Relaxed structures from a DFT study of Si3H8 adsorbed on Si-terminated Mo3Si(110) precovered with 8.9 Si per nm²

They can include metastable forms and reference structures, such as a clean host or a free molecule. Learned potentials proposed many of the starting structures, and made any amorphous part.

A slab (H8Mo48Si39), relaxed in rev-vdW-DF2 with the first 32 atoms held:
95
Lattice="11.9807 0 0 -3.9936 11.2955 0 0 0 25" pbc="T T F"
Si 5.99 0 6
Si 9.984 1.412 6
Si 1.997 2.824 6
Si 5.99 4.236 6
Si -1.997 5.648 6
Si 1.997 7.06 6
Si 5.99 8.472 6
Si -1.997 9.884 6
Mo 0.499 0.706 6.865
Mo 3.494 0.706 6.865
Mo -0.499 3.53 6.865
Mo 8.486 3.53 6.865
Mo 4.493 6.354 6.865
Mo 7.488 6.354 6.865
Mo 0.499 9.178 6.865
Mo 3.494 9.178 6.865
Mo 7.987 0.706 7.729
Mo 5.99 2.118 7.729
Mo 3.994 3.53 7.729
Mo 1.997 4.942 7.729
Mo 0 6.354 7.729
Mo -1.997 7.766 7.729
Mo 7.987 9.178 7.729
Mo 5.99 10.589 7.729
Mo 1.498 2.118 8.594
Mo 10.483 2.118 8.594
Mo 6.489 4.942 8.594
Mo 9.485 4.942 8.594
Mo 2.496 7.766 8.594
Mo 5.491 7.766 8.594
Mo -1.498 10.589 8.594
Mo 1.498 10.589 8.594
Si 0.005 -0.001 9.44
Si 3.999 1.403 9.44
Si 3.988 5.655 9.438
Si 7.982 7.061 9.441
Si 0.001 8.48 9.431
Si 3.992 9.877 9.433
Si 7.997 2.826 9.457
Si -0.01 4.234 9.456
Mo 9.459 0.661 10.316
Mo 6.533 0.75 10.317
Mo 5.469 3.475 10.291
Mo 2.519 3.584 10.29
Mo 1.455 6.308 10.316
Mo -1.472 6.398 10.317
Mo -2.536 9.137 10.317
Mo 6.529 9.218 10.316
Mo 2.018 0.736 11.126
Mo 0.002 2.112 11.143
Mo 7.986 4.949 11.143
Mo 5.969 6.323 11.124
Mo 3.994 7.753 11.141
Mo 0 10.602 11.148
Mo 9.984 3.532 11.176
Mo 1.997 9.177 11.16
Mo 4.479 2.047 12.073
Mo 7.624 2.179 12.136
Mo 0.365 4.882 12.137
Mo 3.51 5.012 12.071
Mo 8.421 7.641 12.116
Mo -0.427 7.908 12.075
Mo 4.423 10.448 12.082
Mo 7.554 10.716 12.112
Si 2.085 2.949 12.74
Si 5.903 4.111 12.739
Si 6.076 0.125 12.775
Si 9.966 1.339 12.783
Si -1.976 5.728 12.789
Si 1.916 6.935 12.772
Si 6.08 8.553 12.768
Si -2.086 9.8 12.772
Si 3.324 0.438 13.647
Si 0.878 0.942 13.635
Si 7.105 6.12 13.637
Si 4.655 6.625 13.643
Si 3.248 8.812 13.644
Si -0.469 3.064 13.686
Si 8.46 3.999 13.684
Si 0.754 9.537 13.654
Si 8.053 0.704 14.3
Si -0.053 6.38 14.294
Si -2.074 7.803 14.29
Si 6.07 10.567 14.273
H 7.106 7.766 15.838
H -3.096 10.672 16.178
H 3.894 9.687 16.469
H 3.774 7.351 17.111
Si 6.788 8.437 17.142
H 10.978 0.349 17.331
Si 7.931 10.488 17.319
Si 4.461 8.651 17.39
H 7.277 7.515 18.221
H -3.259 10.516 18.589
H 4.156 9.062 18.795

A slab (H8Mo48Si39), relaxed in rev-vdW-DF2 with the first 32 atoms held:
95
Lattice="11.9807 0 0 -3.9936 11.2955 0 0 0 25" pbc="T T F"
Si 5.99 0 6
Si 9.984 1.412 6
Si 1.997 2.824 6
Si 5.99 4.236 6
Si -1.997 5.648 6
Si 1.997 7.06 6
Si 5.99 8.472 6
Si -1.997 9.884 6
Mo 0.499 0.706 6.865
Mo 3.494 0.706 6.865
Mo -0.499 3.53 6.865
Mo 8.486 3.53 6.865
Mo 4.493 6.354 6.865
Mo 7.488 6.354 6.865
Mo 0.499 9.178 6.865
Mo 3.494 9.178 6.865
Mo 7.987 0.706 7.729
Mo 5.99 2.118 7.729
Mo 3.994 3.53 7.729
Mo 1.997 4.942 7.729
Mo 0 6.354 7.729
Mo -1.997 7.766 7.729
Mo 7.987 9.178 7.729
Mo 5.99 10.589 7.729
Mo 1.498 2.118 8.594
Mo 10.483 2.118 8.594
Mo 6.489 4.942 8.594
Mo 9.485 4.942 8.594
Mo 2.496 7.766 8.594
Mo 5.491 7.766 8.594
Mo -1.498 10.589 8.594
Mo 1.498 10.589 8.594
Si 0.005 -0.001 9.44
Si 3.998 1.403 9.439
Si 3.989 5.656 9.439
Si 7.983 7.061 9.439
Si 0.002 8.479 9.432
Si 3.991 9.876 9.431
Si 7.998 2.825 9.456
Si -0.01 4.234 9.457
Mo 9.458 0.661 10.317
Mo 6.532 0.75 10.315
Mo 5.467 3.474 10.288
Mo 2.519 3.585 10.29
Mo 1.455 6.309 10.317
Mo -1.47 6.399 10.317
Mo -2.535 9.136 10.316
Mo 6.529 9.22 10.315
Mo 2.015 0.734 11.127
Mo 0 2.111 11.142
Mo 7.988 4.95 11.139
Mo 5.972 6.327 11.123
Mo 3.995 7.754 11.145
Mo -0.001 10.601 11.146
Mo 9.985 3.53 11.177
Mo 1.997 9.178 11.165
Mo 4.476 2.046 12.068
Mo 7.622 2.179 12.131
Mo 0.366 4.881 12.138
Mo 3.513 5.011 12.07
Mo 8.421 7.644 12.113
Mo -0.428 7.907 12.078
Mo 4.42 10.448 12.078
Mo 7.552 10.713 12.112
Si 2.085 2.95 12.738
Si 5.906 4.112 12.732
Si 6.072 0.128 12.776
Si 9.962 1.332 12.788
Si -1.977 5.728 12.789
Si 1.916 6.933 12.775
Si 6.081 8.559 12.77
Si -2.088 9.797 12.773
Si 3.317 0.435 13.641
Si 0.871 0.949 13.633
Si 7.112 6.112 13.63
Si 4.668 6.623 13.639
Si -0.482 3.069 13.685
Si 8.463 3.991 13.681
Si 3.25 8.81 13.654
Si 0.749 9.541 13.653
Si 8.039 0.697 14.296
Si -0.058 6.368 14.297
Si -2.08 7.795 14.295
Si 6.068 10.56 14.294
H 5.37 2.493 15.308
H 3.029 5.354 15.903
H 1.894 3.213 16.019
Si 5.032 2.983 16.683
Si 2.945 4.066 16.661
H 6.624 5.75 16.752
H 8.079 3.854 17.168
Si 6.725 4.426 17.442
H 4.957 1.789 17.585
H 2.526 4.367 18.063
H 6.578 4.648 18.912

A slab (H8Mo48Si39), relaxed in rev-vdW-DF2 with the first 32 atoms held:
95
Lattice="11.9807 0 0 -3.9936 11.2955 0 0 0 25" pbc="T T F"
Si 5.99 0 6
Si 9.984 1.412 6
Si 1.997 2.824 6
Si 5.99 4.236 6
Si -1.997 5.648 6
Si 1.997 7.06 6
Si 5.99 8.472 6
Si -1.997 9.884 6
Mo 0.499 0.706 6.865
Mo 3.494 0.706 6.865
Mo -0.499 3.53 6.865
Mo 8.486 3.53 6.865
Mo 4.493 6.354 6.865
Mo 7.488 6.354 6.865
Mo 0.499 9.178 6.865
Mo 3.494 9.178 6.865
Mo 7.987 0.706 7.729
Mo 5.99 2.118 7.729
Mo 3.994 3.53 7.729
Mo 1.997 4.942 7.729
Mo 0 6.354 7.729
Mo -1.997 7.766 7.729
Mo 7.987 9.178 7.729
Mo 5.99 10.589 7.729
Mo 1.498 2.118 8.594
Mo 10.483 2.118 8.594
Mo 6.489 4.942 8.594
Mo 9.485 4.942 8.594
Mo 2.496 7.766 8.594
Mo 5.491 7.766 8.594
Mo -1.498 10.589 8.594
Mo 1.498 10.589 8.594
Si 0.005 -0.001 9.44
Si 3.999 1.404 9.439
Si 3.988 5.656 9.439
Si 7.982 7.06 9.442
Si 0.002 8.479 9.431
Si 3.991 9.876 9.431
Si 7.997 2.826 9.457
Si -0.01 4.235 9.456
Mo 9.458 0.661 10.315
Mo 6.532 0.751 10.316
Mo 5.468 3.476 10.291
Mo 2.519 3.584 10.29
Mo 1.455 6.309 10.316
Mo -1.472 6.399 10.317
Mo -2.535 9.136 10.317
Mo 6.529 9.217 10.315
Mo 2.018 0.737 11.124
Mo 0.001 2.113 11.14
Mo 7.986 4.949 11.145
Mo 5.97 6.324 11.126
Mo 3.994 7.753 11.145
Mo -0.001 10.602 11.146
Mo 9.984 3.531 11.175
Mo 1.996 9.177 11.164
Mo 4.477 2.046 12.072
Mo 7.622 2.177 12.136
Mo 0.367 4.881 12.135
Mo 3.51 5.012 12.072
Mo 8.421 7.642 12.118
Mo -0.428 7.907 12.077
Mo 4.421 10.446 12.071
Mo 7.552 10.716 12.108
Si 2.085 2.949 12.739
Si 5.903 4.109 12.741
Si 6.072 0.123 12.773
Si 9.963 1.337 12.785
Si -1.975 5.725 12.788
Si 1.915 6.935 12.773
Si 6.079 8.553 12.769
Si -2.087 9.801 12.77
Si 3.322 0.438 13.646
Si 0.875 0.945 13.632
Si 7.11 6.113 13.639
Si 4.662 6.621 13.645
Si -0.478 3.066 13.682
Si 8.467 3.991 13.685
Si 3.248 8.814 13.654
Si 0.745 9.541 13.654
Si 8.041 0.684 14.296
Si -0.054 6.37 14.296
Si -2.076 7.788 14.29
Si 6.065 10.56 14.266
H -3.045 10.429 15.816
H 6.91 7.693 16.207
H 10.224 1.611 16.667
H 5.267 9.211 17.153
Si 8.254 10.444 17.151
Si 6.668 8.708 17.282
H 0.449 2.325 17.383
Si 11.368 1.288 17.571
H -2.656 10.188 18.172
H 6.798 8.02 18.605
H 10.889 1.348 18.986

A slab (H8Mo48Si39), relaxed in rev-vdW-DF2 with the first 32 atoms held:
95
Lattice="11.9807 0 0 -3.9936 11.2955 0 0 0 25" pbc="T T F"
Si 5.99 0 6
Si 9.984 1.412 6
Si 1.997 2.824 6
Si 5.99 4.236 6
Si -1.997 5.648 6
Si 1.997 7.06 6
Si 5.99 8.472 6
Si -1.997 9.884 6
Mo 0.499 0.706 6.865
Mo 3.494 0.706 6.865
Mo -0.499 3.53 6.865
Mo 8.486 3.53 6.865
Mo 4.493 6.354 6.865
Mo 7.488 6.354 6.865
Mo 0.499 9.178 6.865
Mo 3.494 9.178 6.865
Mo 7.987 0.706 7.729
Mo 5.99 2.118 7.729
Mo 3.994 3.53 7.729
Mo 1.997 4.942 7.729
Mo 0 6.354 7.729
Mo -1.997 7.766 7.729
Mo 7.987 9.178 7.729
Mo 5.99 10.589 7.729
Mo 1.498 2.118 8.594
Mo 10.483 2.118 8.594
Mo 6.489 4.942 8.594
Mo 9.485 4.942 8.594
Mo 2.496 7.766 8.594
Mo 5.491 7.766 8.594
Mo -1.498 10.589 8.594
Mo 1.498 10.589 8.594
Si 0.005 -0.001 9.44
Si 3.998 1.404 9.439
Si 3.989 5.657 9.439
Si 7.982 7.061 9.439
Si 0.002 8.479 9.431
Si 3.992 9.876 9.432
Si 7.998 2.825 9.456
Si -0.01 4.234 9.457
Mo 9.458 0.661 10.317
Mo 6.532 0.751 10.316
Mo 5.468 3.476 10.288
Mo 2.519 3.584 10.289
Mo 1.455 6.309 10.317
Mo -1.471 6.399 10.317
Mo -2.536 9.136 10.316
Mo 6.529 9.219 10.316
Mo 2.016 0.734 11.125
Mo 0 2.11 11.141
Mo 7.988 4.95 11.139
Mo 5.971 6.326 11.125
Mo 3.995 7.755 11.146
Mo -0.001 10.601 11.144
Mo 9.985 3.531 11.177
Mo 1.997 9.178 11.165
Mo 4.477 2.047 12.069
Mo 7.624 2.18 12.13
Mo 0.366 4.881 12.137
Mo 3.512 5.012 12.07
Mo 8.421 7.643 12.112
Mo -0.428 7.907 12.076
Mo 4.42 10.449 12.079
Mo 7.551 10.713 12.113
Si 2.086 2.95 12.736
Si 5.904 4.11 12.734
Si 6.072 0.129 12.778
Si 9.964 1.334 12.789
Si -1.977 5.728 12.789
Si 1.916 6.933 12.776
Si 6.08 8.558 12.771
Si -2.087 9.798 12.77
Si 3.324 0.441 13.644
Si 0.88 0.942 13.634
Si 7.111 6.114 13.634
Si 4.666 6.621 13.643
Si -0.471 3.064 13.686
Si 8.462 3.992 13.684
Si 3.245 8.813 13.656
Si 0.741 9.544 13.651
Si 8.04 0.697 14.294
Si -0.057 6.37 14.296
Si -2.079 7.8 14.292
Si 6.068 10.561 14.293
H 5.938 3.412 15.486
H 2.198 3.124 15.801
H 2.959 5.412 16.065
H 4.738 0.138 16.383
Si 3.025 4.037 16.652
Si 5.237 3.255 16.802
Si 5.31 1.003 17.46
H 6.711 0.565 17.737
H 5.968 4.094 17.805
H 2.428 4.069 18.022
H 4.491 0.816 18.697

A slab (H8Mo48Si39), relaxed in rev-vdW-DF2 with the first 32 atoms held:
95
Lattice="11.9807 0 0 -3.9936 11.2955 0 0 0 25" pbc="T T F"
Si 5.99 0 6
Si 9.984 1.412 6
Si 1.997 2.824 6
Si 5.99 4.236 6
Si -1.997 5.648 6
Si 1.997 7.06 6
Si 5.99 8.472 6
Si -1.997 9.884 6
Mo 0.499 0.706 6.865
Mo 3.494 0.706 6.865
Mo -0.499 3.53 6.865
Mo 8.486 3.53 6.865
Mo 4.493 6.354 6.865
Mo 7.488 6.354 6.865
Mo 0.499 9.178 6.865
Mo 3.494 9.178 6.865
Mo 7.987 0.706 7.729
Mo 5.99 2.118 7.729
Mo 3.994 3.53 7.729
Mo 1.997 4.942 7.729
Mo 0 6.354 7.729
Mo -1.997 7.766 7.729
Mo 7.987 9.178 7.729
Mo 5.99 10.589 7.729
Mo 1.498 2.118 8.594
Mo 10.483 2.118 8.594
Mo 6.489 4.942 8.594
Mo 9.485 4.942 8.594
Mo 2.496 7.766 8.594
Mo 5.491 7.766 8.594
Mo -1.498 10.589 8.594
Mo 1.498 10.589 8.594
Si 4 1.405 9.438
Si 3.989 5.657 9.44
Si 7.982 7.06 9.441
Si 0.002 8.479 9.431
Si 3.992 9.876 9.431
Si -3.989 11.294 9.44
Si 7.997 2.826 9.457
Si -0.01 4.235 9.457
Mo 9.458 0.661 10.317
Mo 6.533 0.751 10.316
Mo 5.468 3.477 10.291
Mo 2.519 3.585 10.289
Mo 1.455 6.309 10.316
Mo -1.471 6.398 10.316
Mo -2.535 9.137 10.317
Mo 6.528 9.218 10.316
Mo 2.017 0.736 11.12
Mo 0.001 2.113 11.139
Mo 7.986 4.948 11.145
Mo 5.97 6.325 11.129
Mo 3.994 7.754 11.147
Mo -0.002 10.601 11.141
Mo 9.984 3.53 11.178
Mo 1.997 9.178 11.161
Mo 4.478 2.049 12.07
Mo 7.622 2.176 12.138
Mo 0.366 4.883 12.138
Mo 3.509 5.013 12.072
Mo 8.421 7.642 12.111
Mo -0.43 7.908 12.076
Mo 4.423 10.445 12.077
Mo 7.554 10.712 12.112
Si 2.085 2.951 12.737
Si 5.902 4.109 12.742
Si 6.07 0.124 12.774
Si 9.963 1.329 12.788
Si -1.976 5.732 12.789
Si 1.914 6.935 12.773
Si 6.081 8.555 12.775
Si -2.087 9.801 12.775
Si 3.324 0.438 13.632
Si 0.868 0.956 13.619
Si 7.117 6.107 13.634
Si 4.664 6.621 13.646
Si 0.748 9.538 13.64
Si -0.491 3.072 13.679
Si 8.48 3.986 13.681
Si 3.236 8.821 13.653
Si 8.047 0.679 14.297
Si -0.06 6.375 14.298
Si -2.083 7.805 14.295
Si 6.081 10.554 14.293
H 2.669 3.039 15.858
H -2.841 10.857 16.2
H 5.025 0.381 16.407
H 0.446 3.087 16.836
H 0.302 9.407 16.874
Si 1.846 2.596 17.028
Si 1.93 0.259 17.276
Si 0.179 10.835 17.304
H 2.411 3.225 18.261
H -2.695 11.193 18.586
H 0.701 10.966 18.699
